First-principles data

BaLa2S4 (No. 122), T = 300 K; r2SCAN+rVV10; lattice thermal conductivity (k_L) 1.9 W/mK; isotopically pure lattice thermal conductivity 1.9 W/mK; lattice thermal conductivity at a grain size of 100 nm 1.4 W/mK; lattice thermal diffusivity (D_lat) 1.2 mm²/s; volumetric heat capacity at constant volume 1.54 MJ/(m³ K); mode-heat-capacity-weighted average anharmonic linewidth as a percentage of frequency 2.3
CdAs2O6 (P-31m), at 300 K; DFT (r2SCAN); lattice thermal conductivity (k_L) 12 W/mK; isotopically pure lattice thermal conductivity 12 W/mK; lattice thermal conductivity at a grain size of 100 nm 8.6 W/mK; lattice thermal diffusivity (D_lat) 4.6 mm²/s; volumetric heat capacity at constant volume 2.60 MJ/(m³ K); mode-heat-capacity-weighted average anharmonic linewidth as a percentage of frequency 0.91